Simulation summary

the aqueous cleavage of the In-N bond of [In(OH)3-NH2]⁻ (a cluster model of InN in an alkali) by F⁻, 3 further explicit waters, etchant at 1 mol/L, a path on which the metal first binds the new group / DLPNO-CCSD(T)/CBS//B3LYP-D4 plus ωB97M-V/SMD solvation (remark: this method missed its lab check; the change with temperature is unreliable; continuum solvation is poor at so high a charge; the metal has fewer neighbors than in many solids, so may react far more easily than its film; the metal may hold too few waters; ωB97M-V's barriers on metals are below measured ones) / log10 of the Eyring rate per bond in s⁻¹ (80 °C, 1 mol/L of etchant): 9.0
aqueous oxidation of the Si-Si bond of SiH3-SiH3 (a cluster model of silicon) by H2O2 with H3O⁺, concerted oxidation pathway, 3 extra explicit waters, 1 mol L⁻¹ pre-associated etchant / r²SCAN-D4/SMD//B3LYP-D4 (remark: this method missed its lab check; the change with temperature is unreliable) / log10 of the Eyring rate per bond in s⁻¹ (80 °C, 1 mol/L of preassociated etchant): -0.5
H3O⁺-mediated Al–O bond hydrolysis in AlF2(H2O)–OAl(OH)2(H2O) (Al2O3 cluster model) in aqueous solution, hydrolytic pathway, 1 M etchant, 3 added explicit waters / r²SCAN-D4/SMD//B3LYP-D4 (remark: this method missed its lab check; the change with temperature is unreliable; the metal has fewer neighbors than in many solids, so may react far more easily than its film; the metal may hold too few waters; ωB97M-V's barriers on metals are below measured ones; forms with a further bridge, which can be much lower, were left out) / log10 of the Eyring rate per bond in s⁻¹ (80 °C, 1 mol/L of etchant): 5.0 / log10 of the Eyring rate per bond in s⁻¹ (160 °C, 1 mol/L of etchant): 6.3
the aqueous cleavage of the Si-O bond of SiH2(OSiH3)-OSiH3 (a cluster model of hydrogen silsesquioxane) by OH⁻, 3 further explicit waters, etchant at 1 mol/L, associative path / r²SCAN-D4/SMD//B3LYP-D4 (remark: this method missed its lab check; the change with temperature is unreliable) / log10 of the Eyring rate per bond in s⁻¹ (80 °C, 1 mol/L of etchant): 6.0
scission by aqueous OH⁻ of the Ti–N bond in a Ti(OH)3-NHTi(OH)3 cluster modeling the oxidized surface of titanium nitride, hydrolytic pathway, 1 M etchant, 3 added explicit waters / PBE0-D3(BJ)/SMD//B3LYP-D4 (remark: this method missed its lab check; the change with temperature is unreliable; the metal has fewer neighbors than in many solids, so may react far more easily than its film; the metal may hold too few waters; ωB97M-V's barriers on metals are below measured ones; forms with a further bridge, which can be much lower, were left out) / log10 of the Eyring rate per bond in s⁻¹ (80 °C, 1 mol/L of etchant): 11.7
aqueous-phase scission of the silicon–oxygen bond in Si(OH)3-OSiH3 (a molecular model for SiO2) by the HF2⁻ ion, no further explicit waters, etchant at 1 mol/L, associative path / ωB97M-V/C-PCM//B3LYP-D4 (remark: this method missed its lab check; the change with temperature is unreliable; with so few waters the separated reactants lie too high, so the etchant seems too reactive) / log10 of the Eyring rate per bond in s⁻¹ (80 °C, 1 mol/L of etchant): 7.0
Si-O bond breaking by acid hydrolysis (H3O⁺, aqueous) in the Si(CH3)(OH)2-OSi(OH)3 cluster model of a low-dielectric-constant organosilicate, explicit solvation by 3 further H2O, 1 mol dm⁻³ etchant, by an associative mechanism / PBE0-D3(BJ)/SMD//B3LYP-D4 (remark: this method missed its lab check; the change with temperature is unreliable; probably too high, as the hydronium must stay beside the bond) / log10 of the Eyring rate per bond in s⁻¹ (80 °C, 1 mol/L of etchant): -3.7 / log10 of the Eyring rate per bond in s⁻¹ (160 °C, 1 mol/L of etchant): -2.5
aqueous-phase hydrolysis of the Si-O linkage by water in the Si(OH)3-OSi(OH)3 cluster representing SiO2, 1 further explicit water, in pure water, associative path / ωB97M-V/C-PCM//B3LYP-D4 (remark: this method missed its lab check; the change with temperature is unreliable) / log10 of the Eyring rate per bond in s⁻¹ (80 °C, in pure water): -5.1 / log10 of the Eyring rate per bond in s⁻¹ (160 °C, in pure water): -3.5
aqueous Ge-H scission on germanium (GeH(GeH3)(OH)-H cluster) with F⁻ as the etching species, explicit solvation by 3 further H2O, 1 mol dm⁻³ etchant, by an associative mechanism / LC-ωPBE-D3(BJ)/SMD//B3LYP-D4 (remark: this method missed its lab check; the change with temperature is unreliable; rough, as its top isn't a saddle; ωB97M-V's barriers for Ge and SiGe are far above those from measured etch rates) / log10 of the Eyring rate per bond in s⁻¹ (80 °C, 1 mol/L of etchant): -11.9
the aqueous cleavage of the In-P bond of In(OH)2(H2O)-PH2 (a cluster model of InP) by water, 2 further explicit waters, in pure water, hydrolysis / ωB97M-V/C-PCM//B3LYP-D4 (remark: this method missed its lab check; the change with temperature is unreliable; the metal has fewer neighbors than in many solids, so may react far more easily than its film; the metal may hold too few waters; ωB97M-V's barriers on metals are below measured ones) / log10 of the Eyring rate per bond in s⁻¹ (80 °C, in pure water): -1.7 / log10 of the Eyring rate per bond in s⁻¹ (160 °C, in pure water): -0.5
ethylenediamine-assisted hydrolysis of the Si–O bond in SiF3-OSiH3 (SiO2 cluster model) in aqueous solution, explicit solvation by 3 further H2O, 1 mol dm⁻³ etchant, by an associative mechanism / r²SCAN-D4/SMD//B3LYP-D4 (remark: this method missed its lab check; the change with temperature is unreliable; another path, with a much lower barrier, may be taken instead) / log10 of the Eyring rate per bond in s⁻¹ (80 °C, 1 mol/L of etchant): 6.5
aqueous cleavage of the Si-O bond of SiF2-O in the ring SiF2O(SiH2O)2 (a cluster model of strained SiO2) by acid hydrolysis with H3O⁺, explicit solvation by 3 further H2O, 1 mol dm⁻³ etchant, by an associative mechanism / r²SCAN-D4/SMD//B3LYP-D4 (remark: this method missed its lab check; the change with temperature is unreliable; probably too high, as the hydronium must stay beside the bond) / log10 of the Eyring rate per bond in s⁻¹ (80 °C, 1 mol/L of etchant): 1.0 / log10 of the Eyring rate per bond in s⁻¹ (160 °C, 1 mol/L of etchant): 1.5
Si-Si scission by H2O(l) (Si model cluster: Si(SiH3)F2-SiH3), 3 additional explicit water molecules, pure water, associative mechanism / PBE0-D3(BJ)/SMD//B3LYP-D4 (remark: this method missed its lab check; the change with temperature is unreliable) / log10 of the Eyring rate per bond in s⁻¹ (80 °C, in pure water): 0.1 / log10 of the Eyring rate per bond in s⁻¹ (160 °C, in pure water): 0.9
the aqueous cleavage of the Si-N bond of Si(OH)3-NHSi(OH)3 (a cluster model of silicon nitride) by F⁻, 3 further explicit waters, etchant at 1 mol/L, associative path / r²SCAN-D4/SMD//B3LYP-D4 (remark: this method missed its lab check; the change with temperature is unreliable; ωB97M-V's Si-N barriers are far below those from measured etch rates) / log10 of the Eyring rate per bond in s⁻¹ (80 °C, 1 mol/L of etchant): 6.0
aqueous oxidation of the Si-Si bond of SiH3-SiH3 (a cluster model of silicon) by H2O2 with HF, concerted oxidation pathway, 3 extra explicit waters, 1 mol L⁻¹ pre-associated etchant / ωB97M-V/C-PCM//B3LYP-D4 (remark: this method missed its lab check; the change with temperature is unreliable) / log10 of the Eyring rate per bond in s⁻¹ (80 °C, 1 mol/L of preassociated etchant): -9.6
Si-Si scission by H2O(l) (Si model cluster: SiH(SiH3)(OH)-SiH3), 3 additional explicit water molecules, pure water, associative mechanism / DLPNO-CCSD(T)/CBS//B3LYP-D4 plus ωB97M-V/SMD solvation (remark: this method missed its lab check; the change with temperature is unreliable) / log10 of the Eyring rate per bond in s⁻¹ (80 °C, in pure water): -5.4 / log10 of the Eyring rate per bond in s⁻¹ (160 °C, in pure water): -3.5